rev-vdW-DF2 predicts that CH$_{3}$CHCH adsorbed on CoAl(110) exposing both Al and Co atoms (remark: this method missed its lab check) has a reaction energy of formation from gaseous CH$_{4}$ and gaseous H$_{2}$ of 1.95 eV.
r2SCAN predicts that a nearest-neighbor Cl$_{C}$–N$_{i}$ pair in 4H-SiC [P6$_{3}$mc, no. 186] (4H, q = 0, Cs symmetry) has an average N–Si bond length over 2 bonds to the defect N of 1.695 Å and a net spin magnetic moment of 0 Bohr magnetons.
r2SCAN on HSE06 geometries gives Au$_{Hf}$ in baddeleyite-type HfO$_{2}$ (charge +2, spin 1/2, about C1 symmetry, nucleus: Au with 6 O at 1.96 to 2.07 Å, part of the defect, 2.86 Å from the atom with the most spin) (remark: transition-metal guests' couplings missed their lab check) an isotropic HFCC of gold-197 of -3.16 MHz and a dipolar part T of the ¹⁹⁷Au hyperfine coupling (A∥ = a$_{iso}$ + 2T) of 0.09 MHz.
r2SCAN+rVV10 gives a CoAl(001)/KNbO$_{3}$(001)/CoAl(001) capacitor (P4mm film, Co-terminated electrodes) under short-circuit boundary conditions (17 cation layers, NbO$_{2}$-terminated, CsCl-type CoAl strained to match the film, abrupt interfaces, single domain) (remark: not checked against measurements; carriers spilled into the film in r2SCAN+rVV10, so barriers and fields reflect a pinned band edge, not the interface) an OOP polarization at E = 0 for the atomic configuration at the center of the film of 24.1 μC cm⁻².
RPBE on rescaled r2SCAN geometries predicts that a free-standing 0.69 nm thick (111) film of Al [Fm-3m] (3 atomic layers, with 7.3 Cl atoms/nm² adsorbed in an ordered layer on the top face, 300 K, current along [10-1]) (remark: not checked against measurements; partly reconstructed from the ideal cut; the adsorbed atoms are so close that they probably repel and overlap) has a Sharvin conductance per unit width with E$_{F}$ shifted by -0.2 eV of 12.7 G₀/nm, a Sharvin conductance per unit width with E$_{F}$ shifted by -0.1 eV of 13.0 G₀/nm, a Sharvin conductance per unit width with E$_{F}$ shifted by +0.1 eV of 13.7 G₀/nm and a Sharvin conductance per unit width with E$_{F}$ shifted by +0.2 eV of 13.8 G₀/nm.
ωB97M-V//ωB97X-D3(BJ) predicts that the gas-phase dissociative electron attachment e⁻ + Ti(CF3)(OMe)3 → Ti(CF3)(OMe)2 + OCH3⁻ (remark: not checked against measurements) has a thermochemical onset at 0 K of 2.49 eV.
r2SCAN gives an In atom (bonded to 5 O at 2.00 to 2.27 Å) in amorphous In-Ga-Zn oxide (In:Ga:Zn = 10:1:1) (defect-free, quenched sample 2) (remark: such values missed their lab check, which had only other elements; a learned potential made the glass; the sign means little, as η is near 1) a ¹¹⁵In C_Q of -161 MHz and an EFG asymmetry parameter η of 0.94.
rev-vdW-DF2 gives the dissociation of adsorbed CH$_{3}$CNHCH$_{2}$ into adsorbed CH$_{3}$CNHCH and H on Rh(111) (remark: not checked against measurements) a reaction energy E$_{rxn}$, non-interacting separate adsorbates of -0.22 eV.
RPBE predicts that the Σ27 (115)[1-10] symmetric tilt grain boundary in rock-salt TiN (remark: not checked against measurements) has a specific grain boundary energy of 1.950 J/m².
dielectric-dependent r2SCAN hybrid on r2SCAN geometries predicts that the 90-degree Shockley partial in AlP [F$\bar{4}$3m, no. 216] (Burgers vector 1/6⟨112⟩, line along ⟨110⟩, glide plane (111), core structure: glide set, with the double-period reconstruction, dipole array with cores 19 Å apart) (remark: not checked against measurements) has an average line energy of the Al- and P-terminated dislocation cores, sum of core, elastic strain and fault terms of 0.708 eV/Å.
rev-vdW-DF2 predicts that an ordered monolayer of the carboxylic acid C13H26O2 (R-COOH → RCOO* + H*, R = dodecyl, H* on a surface anion) on clean monoclinic ZrO$_{2}$($\bar{1}$11) (grafting density 2.25 molecules/nm², 1 per simulation cell) (remark: not checked against measurements) has a ΔE$_{rxn}$ per molecule (vs uncoated surface + gas, negative if favourable) of -3.21 eV and a reaction energy per unit area relative to the uncoated surface and gas-phase molecules (negative = favorable) of -7.2 eV/nm².
PBEsol predicts that wurtzite AlN doped with 25% Y on the cation sites, with the dopants aligned in continuous columns along the c axis (free of stress, Al$_{36}$Y$_{12}$N$_{48}$ per cell, coherent 180° polarization switching through the hexagonal layered form) (remark: not checked against measurements) has a barrier height for polarization switching of 256.2 meV per formula unit and an energy of the switched state relative to the initial state, with the dopant sites unchanged of 0.0 meV per formula unit.
RPBE on r2SCAN geometries gives interstitial Pd (Pd$_{i}$) diffusion in NiSi [Pnma, no. 62] (lattice parameters b < a < c) (remark: not checked against measurements) an activation energy for migration in the [010] direction of 2.34 eV, a migration barrier within the (100) plane of 2.40 eV, a migration energy for three-dimensional diffusion of 2.48 eV, a solution energy at the highest saddle point, relative to bulk Pd of 3.01 eV, a true interstitial energy above the ground-state configuration on a host lattice site of 1.49 eV and a migration barrier for purely interstitial diffusion, without occupying a host lattice site of 1.32 eV.
HSE06+rVV10 on r2SCAN+rVV10 geometries gives Bi single atom on suspended monolayer h-BN with a single V_N defect (remark: not checked against measurements) an out-of-plane diffusion barrier across the sheet from the top side, from the landing site of 7.72 eV and a through-sheet diffusion barrier from below, starting at the landing site of 7.72 eV.
scalar-relativistic r2SCAN predicts that an isolated pair of neutral Nb and In atoms (lowest electronic state found, spin-unrestricted) has a difference between the numbers of majority- and minority-spin electrons at 1.6 Å of 4, a difference between the numbers of majority- and minority-spin electrons at 1.8 Å of 2, a difference between the numbers of majority- and minority-spin electrons at 2 Å of 6, a difference between the numbers of majority- and minority-spin electrons at 2.2 Å of 6 and a difference between the numbers of majority- and minority-spin electrons at 2.4 Å of 6.
a mean-field microkinetic model on r2SCAN+rVV10//rev-vdW-DF2 (worse than guessing on published processes) predicts that thermal ALD of RuAl on Al-terminated RuAl(100) from Ru(CO)5, then Al(CH3CH(CH2)CH3)3 (doses: 10 Pa for 2 s then 100 Pa for 10 s, with 5 s purges) (remark: this model missed its lab check; growth from the precursor alone may be false; the model has no sink for the precursor's carbon, so any that stays limits growth; no growth of RuAl, with solid C favoured; that may be false, as this functional puts deposition too far uphill; the co-reactant alone keeps depositing its own metal) has a net Al atom uptake per ALD cycle at 100 °C of 0.00 atoms/nm², a net Ru atom uptake per ALD cycle at 100 °C of 0.00 atoms/nm², a net Al atom uptake per ALD cycle at 200 °C of 0.00 atoms/nm² and a net Ru atom uptake per ALD cycle at 200 °C of 0.00 atoms/nm².
ωB97M-V//ωB97X-D3(BJ) predicts that the gas-phase dissociation MoOCl(NH2)⁻ → MoO(NH2) + Cl⁻ (remark: not checked against measurements) has a ΔE$_{diss}$(0 K) of 2.44 eV.
r2SCAN-D4//ωB97X-D3(BJ) predicts that the gas-phase dissociative electron attachment e⁻ + SiCl2(NCO) → SiCl2 + NCO⁻ (remark: not checked against measurements) has a thermochemical onset at 0 K of 0.01 eV.
LDA predicts that layered hexagonal (held flat) AlN with Sc on 33.3% of the cation sites, with the dopants confined to every second basal plane (stress-free, Al32Sc16N48 cell) has an a-axis length of 3.415 Å and a unit-cell edge c of 4.234 Å.
RPBE//rev-vdW-DF2 gives CH$_{3}$NHCH$_{2}$_ad → CH$_{3}$NHCH_ad + H_ad on RhSi(011) (MnP-type, Si-terminated, axes b < a < c) an activation barrier relative to the adsorbed reactant of 0.67 eV.
r2SCAN gives an O atom (neighbours Ga at 1.80 Å (which has 4 O), In at 2.05 Å (6 O), In at 2.26 Å (5 O)) in amorphous InGaZnO_x (In/Ga/Zn molar ratio 1/2/1) (defect-free, melt-quenched sample 4) (remark: not checked against measurements; a learned potential made the glass) an initial-state O 1s core-level shift (CLS) from the mean O binding energy in the defect-free film of -0.48 eV.
PBE0-D3(BJ)/SMD//B3LYP-D4 gives Ge–Si oxidation by HO$_{2}$⁻(aq) in SiGe modeled as the Ge(GeH$_{3}$)$_{2}$(OH)-SiH$_{3}$ cluster (stepwise oxidation mechanism, 3 additional explicit waters, etchant concentration 1 mol/L) (remark: this method missed its lab check) a ΔG of the reactant complex vs. separated reactants (25 °C) of 3.2 kJ/mol, an activation free energy from the separated reactants to the first transition state (Si–O bond formation) at 25 °C of 27.8 kJ/mol, a G(INT1) − G(separated reactants) at 25 °C with the bond intact of 8.1 kJ/mol, a Gibbs energy of the second reaction intermediate referenced to the infinitely separated reactants (after bond scission, with no group in its place, 25 °C) of 5.7 kJ/mol, a Gibbs energy of the third transition state relative to the separated reactants (Ge-O forms and O-O breaks, 25 °C) of 25.4 kJ/mol and a free energy of the product complex with respect to the isolated reactants at 25 °C of -426.6 kJ/mol.
r2SCAN+rVV10 predicts that the (010) surface of non-polar orthorhombic (Pbcn) Hf0.5Zr0.5O2 (with water at a chemical potential of -1.0 eV from a free molecule's energy at 0 K, lowest termination found) (remark: this method missed its lab check) has a surface energy of 1.17 J/m².
r2SCAN+rVV10 predicts that one Mg atom on free-standing monolayer 1H-WSe2 with O in place of one Se of the upper face (remark: this method missed its lab check) has an E$_{b}$ at the lowest-energy site, relative to the free atom (positive = bound) of 0.90 eV, a transition-state energy for penetration relative to the free atom of 3.52 eV, a relative energy of the deepest site (zero: Mg atom in its bulk) of 0.92 eV, a relative energy of the pass-through transition state (zero: Mg atom in its bulk) of 5.33 eV, an energy of the lowest-energy site referenced to the adatom on the pristine sheet of -0.63 eV and an energy at the top of the pass-through path measured from the adatom state on the pristine monolayer of 3.78 eV.
r2SCAN predicts that an excess Mg atom in non-crystalline Al$_{3}$O$_{3}$N (charge q = +2, average of all cells) (remark: a learned potential made the glass) has a Bader net charge q$_{B}$ of Mg at the top of the migration barrier of 1.74 e, a transition-state total magnetic moment for migration of 0 Bohr magnetons, a closest-atom distance from Mg in the transition-state configuration for migration of 1.94 Å and a strain energy of the glass at the transition state of migration of 3.70 eV.
r2SCAN-D4/SMD//B3LYP-D4 predicts that the reaction Si(OH)$_{3}$-OSn(OH)$_{3}$ + H$_{3}$PO$_{4}$ (aqueous Si–O cleavage, Sn silicate cluster model) (associative attack at 1 molar etchant, with 3 more water molecules included explicitly) (remark: this method missed its lab check; includes the metal's uptake of water; the metal may hold too few waters; forms with a further bridge, which can be much lower, were left out) has a ΔG of the reactant complex vs. separated reactants (25 °C) of -53.3 kJ/mol, an activation free energy from the separated reactants to the first transition state (Si–O bond formation) at 25 °C of -14.9 kJ/mol, a Gibbs free energy at 25 °C of adduct intermediate Int1 referenced to the infinitely separated reactants of -22.1 kJ/mol, a ΔG(separated reactants → TS2) at 25 °C (H transfer) of -16.2 kJ/mol, a Gibbs free energy of the second intermediate (adduct) relative to the separated reactants at 25 °C of -13.9 kJ/mol and a Gibbs free energy of the third intermediate (adduct) relative to the separated reactants at 25 °C of -2.7 kJ/mol.
transition-state theory on r2SCAN+rVV10 gives tricarbonyl(cycloheptatriene)molybdenum adsorbed on a full inhibitor layer of aniline (bound by aniline + OH* → C6H6N* + H2O; 4.5 per nm²) on amorphous Al$_{2}$O$_{3}$ with 7.2 OH/nm² (surface cell area 1.11 nm², p = 10 Pa) (remark: not checked against measurements; one patch of a glass that a learned potential made; the slab has a lower form; with estimated vibrations) a log₁₀ of the equilibrium fractional surface coverage of the undissociated molecule at 250 °C, reactions excluded of -9.2.
ωB97M-V//ωB97X-D3(BJ) predicts that the gas-phase dissociative electron attachment e⁻ + PH2(CF3) → PH(CF3) + H⁻ (remark: not checked against measurements) has a thermochemical onset at 0 K of 2.76 eV.
PBEsol predicts that W on Pt's site next to a vacancy of Pt in Pt [Fm-3m] (in the lowest form on its migration path) (remark: this method missed its lab check) has a minimum principal component of the elastic dipole tensor (positive = expansive) of -12.5 eV, a median of the three elastic dipole tensor eigenvalues (positive when the crystal tends to expand) of -11.6 eV and an elastic dipole tensor, max. principal value (> 0 for expansion) of -11.6 eV.
binary-encounter-Bethe (BEB) theory on Hartree-Fock orbitals with an ωB97M-V threshold gives gaseous BCl2(OSiMe3) (name: dichloro(trimethylsiloxy)borane) (remark: not checked against measurements) a maximum total electron-impact ionization cross section of 20.1 Å² and an electron energy at the ionization cross section maximum of 75 eV.
harmonic transition-state theory on rev-vdW-DF2 predicts that the dissociation of adsorbed COH into adsorbed CO and H on Ir(111) (remark: this method missed its lab check on barriers) has a log10 k$_{fwd}$ (s⁻¹) at 200 °C of 2.9, a log10 k$_{fwd}$ (s⁻¹) at 300 °C of 4.6, a log10 k$_{fwd}$ (s⁻¹) at 400 °C of 5.8 and a log10(k$_{rev}$/s⁻¹) at 300 °C, per site at unit coverages of -2.8.
HSE06 on r2SCAN geometries gives an In atom (bonded to 5 O at 2.08 to 2.13 Å) in low-density non-crystalline InGaZnO$_{4}$ (mass density 4.75 g/cm³) (defect-free, melt-quenched sample 7) (remark: such values missed their lab check, which had only other elements; a learned potential made the glass) a ¹¹⁵In C_Q of 140 MHz.